Computed values

formula & space group & system & theory & remark & result \\
\hline
unsupported 6-cation-layer (001) slab cleaved from ferroelectric o-ZrO2 (Pca21) & - & polar axis c, with 1 HCl taken up on each face per 27 Å² cell, faces named by its polarization as cut & r2SCAN+rVV10 & not checked against measurements; the film left that phase as it relaxed, and what it became depends on the search & excess stress per face along the cell's 5.06 Å edge (positive if tensile) -2.87 N/m; excess stress per face perpendicular to the cell's 5.06 Å edge (positive if tensile) 4.55 N/m; magnitude of the shear excess stress per face along the cell's 5.06 Å edge 1.45 N/m \\
NH2 adsorbed on Ru(0001) precovered with 0.6 cymene per nm² & - & 1.59 nm² cell, cymene: p-cymene & RPBE//rev-vdW-DF2 & the same calculation in rev-vdW-DF2 missed its lab check on clean surfaces; the clean surface's cell may differ in width & change in adsorption energy from the clean surface (positive if weaker) 0.07 eV \\
the gas-phase reaction SiH3(NiPr2) + H2O → SiH2(NiPr2)(OH) + H2 & - & - & transition-state theory on ωB97M(2)//PBE0-D3(BJ) & not checked against measurements; the barrier from the reactants' complex may be much higher & log10 of the rate per molecule in s⁻¹ under 100 Pa of the co-reactant (200 °C) -13.8; log10 of the rate per molecule in s⁻¹ under 100 Pa of the co-reactant (300 °C) -11.1; log10 of the rate per molecule in s⁻¹ under 100 Pa of the co-reactant (400 °C) -9.2 \\
gas-phase dissociative electron attachment e⁻ + AlH2(tBu) → AlH2⁻ + tBu & - & - & B2GP-PLYP-D3(BJ)//ωB97X-D3(BJ) & not checked against measurements & thermochemical threshold energy at 0 K 1.93 eV \\
substitutional Cl at the O site in a-InGaZnO with In:Ga:Zn = 2:1:2 & - & Fermi level at the conduction band minimum, against ½Cl2 and ½O2 & HSE06 (relaxed in HSE06) & a learned potential made the glass; not checked against measurements; some of its traps are shallow in r2SCAN, and may ionise in a larger cell & standard deviation over sites of the formation energy (charge -1) 1.49 eV \\
electron-attachment-induced cleavage of vapor-phase RuO2H2 into neutral RuO2H and the atomic hydrogen anion & - & - & CCSD(T)//ωB97X-D3(BJ) & not checked against measurements; some of this molecule's thresholds have a large triples correction & thermochemical threshold energy at 0 K 2.31 eV \\
the aqueous cleavage of the Sn-O bond of Sn(OH)3-OSi(OH)3 (a cluster model of a silicate of Sn) by H3PO4 & - & 3 further explicit waters, etchant at 1 mol/L, a path on which the metal first binds the new group & LC-ωPBE-D3(BJ)/SMD//B3LYP-D4 & this method missed its lab check; includes the metal's uptake of water; the metal may hold too few waters; forms with a further bridge, which can be much lower, were left out & Gibbs energy of the reactant complex relative to the separated reactants (25 °C) -25.7 kJ/mol; Gibbs energy of the first transition state relative to the separated reactants (Sn-O forms, 25 °C) -7.1 kJ/mol; Gibbs energy of the first intermediate relative to the separated reactants (with the bond whole and a new group other than water on the metal, 25 °C) -70.6 kJ/mol; Gibbs energy of the second transition state relative to the separated reactants (2 H transfers, 25 °C) -42.8 kJ/mol; Gibbs energy of the second intermediate relative to the separated reactants (with the bond whole and a new group other than water on the metal, 25 °C) -44.8 kJ/mol; Gibbs energy of the product complex relative to the separated reactants (25 °C) -51.2 kJ/mol \\
rutile SnO2 & P42/mnm & vacancy of Sn, charge -1, spin 1/2, about C1 symmetry, nucleus: Sn with 6 O at 1.95 to 2.10 Å, 4.43 Å from the atom with the most spin & r2SCAN on HSE06 geometries & the state is in doubt; the isotropic part lacks core polarization & isotropic ¹¹⁹Sn hyperfine coupling a 21.8 MHz; axial ¹¹⁹Sn hyperfine coupling b (A∥ = a + 2b) -0.30 MHz \\
dissociation of adsorbed RuCl2(CO) into adsorbed RuCl2 and adsorbed CO on the Ru/Si-terminated (110) surface of CsCl-type RuSi & - & - & harmonic transition-state theory on rev-vdW-DF2 & this method missed its lab check on barriers & log10 of the forward rate constant in s⁻¹ (200 °C) 2.3; log10 of the forward rate constant in s⁻¹ (300 °C) 4.1; log10 of the forward rate constant in s⁻¹ (400 °C) 5.4; log10 of the backward rate constant in s⁻¹ (300 °C, per site at unit coverages) 2.4 \\
GaN (gallium nitride) & P63mc & γ-line for a rigid shift of 1/3[-12-10] on the (10-10) plane, between atomic planes 1.84 Å apart & DFT (r2SCAN) & not checked against measurements & unstable stacking fault energy (relaxed only along the normal) 2539 mJ/m²; fraction of the slip at the energy's maximum (relaxed only along the normal) 0.5; greatest restoring stress (relaxed only along the normal) 26.19 GPa \\
the reaction MoO2(CH3)I* → MoO2I* + CH3* on Mo(321) & - & - & harmonic transition-state theory on RPBE//rev-vdW-DF2 & only an estimate, as no saddle converged & log10 of the forward rate constant in s⁻¹ (200 °C) 7.7; log10 of the forward rate constant in s⁻¹ (300 °C) 8.8; log10 of the forward rate constant in s⁻¹ (400 °C) 9.5; log10 of the backward rate constant in s⁻¹ (300 °C, per site at unit coverages) 5.2 \\
dissociation of adsorbed CH3CH2CH2CH3 into adsorbed CH3CH2CH2CH2 and H on the Al/Rh-terminated RhAl(110) surface & - & - & harmonic transition-state theory on r2SCAN+rVV10//rev-vdW-DF2 & the same calculation in rev-vdW-DF2 missed its lab check on barriers & log10 of the forward rate constant in s⁻¹ (200 °C) 4.3; log10 of the forward rate constant in s⁻¹ (300 °C) 5.7; log10 of the forward rate constant in s⁻¹ (400 °C) 6.7; log10 of the backward rate constant in s⁻¹ (300 °C, per site at unit coverages) 7.7; log10 of the reaction probability per collision from the gas (300 °C) -4.9 \\
zinc-blende GaP & F-43m & In on Ga's site, neutral, 1e20 defects/cm³ & HSE06 (partly with r2SCAN force constants) + T-matrix and Boltzmann transport & the same calculation in r2SCAN missed its lab check & mean phonon-defect scattering rate from the force-constant change alone (0.5 THz) 0.0010 ns⁻¹; mean phonon-defect scattering rate from the force-constant change alone (1 THz) 0.018 ns⁻¹; mean phonon-defect scattering rate from the force-constant change alone (1.5 THz) 0.13 ns⁻¹; mean phonon-defect scattering rate from the force-constant change alone (2 THz) 0.86 ns⁻¹; mean phonon-defect scattering rate from the force-constant change alone (3 THz) 20 ns⁻¹ \\
EtSH adsorbed on bare β-Ga2O3(010) & - & coverage 0.73 per nm², intact & r2SCAN+rVV10 & not checked against measurements; the surface is metastable, as it has a lower form; at best metastable, as a reacted form is lower in r2SCAN+rVV10 & adsorption energy (negative if bound) -1.70 eV \\
gas-phase dissociation SiF4(NMe3) → SiF4 + NMe3 & - & - & PBE0-D3(BJ)//ωB97X-D3(BJ) & not checked against measurements & bond dissociation energy at 0 K 0.48 eV \\
hydrolysis of the Si–N bond in the SiCN cluster model Si(CH3)3-NHSiH3 by H2O in aqueous solution & - & 3 further explicit waters, in pure water, direct path with no adduct & ωB97M-V/C-PCM//B3LYP-D4 & this method missed its lab check; the change with temperature is unreliable; ωB97M-V's Si-N barriers are far below those from measured etch rates & log10 of the Eyring rate per bond in s⁻¹ (80 °C, in pure water) -8.3; log10 of the Eyring rate per bond in s⁻¹ (160 °C, in pure water) -6.0 \\